Simulation summary

[r2SCAN+rVV10] OH-covered m-HfO2(001) with 7.6 nm⁻² bridge-bonded OH, after one-for-one Br-for-OH exchange of 3.8 OH nm⁻², reaction OH(surface) + 1/2 Br2(g) → Br(surface) + 1/2 O2(g) + 1/2 H2(g), periodic surface cell, 1.05 nm² in area (remark: not checked against measurements): mean reaction energy (from zero up to this coverage) = 1.95 eV
[HSE06//r2SCAN+rVV10] initially clean MgO(100) with 8.5 adsorbed HCl molecules per nm², reaction HCl(g) → HCl(surface, split or whole), periodic surface cell, 1.41 nm² in area (remark: not checked against measurements; a rebuilt layer, which a real surface needn't reach): mean reaction energy (from zero up to this coverage) = -1.13 eV, mean reaction energy (from 5.7 per nm² up to this coverage) = -1.06 eV
[RPBE//r2SCAN+rVV10] Cu(110) slab, initially bare, with N surface coverage of 5.6 atoms per square nanometre, reaction 1/2 N2(g) → N(surface), periodic surface cell, 0.72 nm² in area (remark: r2SCAN+rVV10 missed its lab check; a rebuilt layer, which a real surface needn't reach): mean reaction energy (from zero up to this coverage) = 1.00 eV, mean reaction energy (from 2.8 per nm² up to this coverage) = 0.67 eV
[RPBE//r2SCAN+rVV10] F-containing a-Al2O3 with 3.6 HF/nm² adsorbed (rearranged structure), reaction HF(g) → HF(surface, split or whole), periodic surface cell, 1.11 nm² in area (remark: not checked against measurements; a rebuilt layer, which a real surface needn't reach; one patch of a glass that a learned potential made): mean reaction energy (from zero up to this coverage) = -0.89 eV, mean reaction energy (from 1.8 per nm² up to this coverage) = -0.73 eV
[HSE06//r2SCAN+rVV10] initially bare Si0.5Ge0.5(100), with buckled dimers (p(2×2)), after adsorbing 6.5 HCl per nm², reaction HCl(g) → HCl(surface, split or whole), 1.23 nm² cell (remark: r2SCAN+rVV10 missed its lab check on metals; a rebuilt layer, which a real surface needn't reach; one random arrangement of the alloy): mean reaction energy (from zero up to this coverage) = -1.55 eV, mean reaction energy (from 4.9 per nm² up to this coverage) = -0.75 eV
[RPBE//r2SCAN+rVV10] initially bare Ni(111), after adsorbing 1.6 S per nm², reaction S(g) → S(surface), 0.62 nm² cell (remark: r2SCAN+rVV10 missed its lab check; its electronic state is in doubt): mean reaction energy (from zero up to this coverage) = -4.56 eV
[HSE06//r2SCAN+rVV10] 2D MoS2 (one monolayer thick) after swapping 2.9 S atoms per square nanometre for Cl, reaction S(surface) + 1/2 Cl2(g) → Cl(surface) + 1/2 S2(g), periodic surface cell, 1.40 nm² in area (remark: not checked against measurements): mean reaction energy (from zero up to this coverage) = 1.68 eV
[HSE06//r2SCAN+rVV10] dimer-reconstructed Si(100)-(2×1) surface, each dimer atom capped by one H, after uptake of 1.7 HF nm⁻², reaction HF(g) → HF(surface, split or whole), periodic surface cell, 1.18 nm² in area (remark: r2SCAN+rVV10 missed its lab check on metals; a rebuilt layer, which a real surface needn't reach): mean reaction energy (from zero up to this coverage) = -1.14 eV, mean reaction energy (from 0.8 per nm² up to this coverage) = -1.32 eV
[rev-vdW-DF2//r2SCAN+rVV10] F-covered diamond(100) at 15.8 F atoms/nm², starting from the clean (2×1) symmetric-dimer surface, reaction HF(g) → F(surface) + 1/2 H2(g), periodic surface cell, 1.01 nm² in area (remark: r2SCAN+rVV10 missed its lab check on metals; r2SCAN+rVV10's magnetism here may be an artefact): mean reaction energy (from zero up to this coverage) = -0.87 eV
[HSE06//r2SCAN+rVV10] AlN(10-10), starting from the clean surface, with 3.2 N per nm² each exchanged for 3 F, reaction N(surface) + 3/2 F2(g) → 3 F(surface) + 1/2 N2(g), periodic surface cell, 0.93 nm² in area (remark: not checked against measurements): mean reaction energy (from zero up to this coverage) = -13.33 eV
[RPBE//r2SCAN+rVV10] Al(111) slab, initially bare, with Br surface coverage of 7.3 atoms per square nanometre, reaction Br(g) → Br(surface), periodic surface cell, 0.83 nm² in area (remark: r2SCAN+rVV10 missed its lab check; a rebuilt layer, which a real surface needn't reach): mean reaction energy (from zero up to this coverage) = -2.57 eV
[HSE06//r2SCAN+rVV10] (101)-oriented α-cristobalite SiO2 with a starting surface fluorine density of 4.9 atoms/nm² and HF then adsorbed to 4.9 molecules/nm², reaction HF(g) → HF(surface, split or whole), periodic surface cell, 1.63 nm² in area (remark: not checked against measurements; a rebuilt layer, which a real surface needn't reach): mean reaction energy (from zero up to this coverage) = -0.43 eV, mean reaction energy (from 3.7 per nm² up to this coverage) = -0.52 eV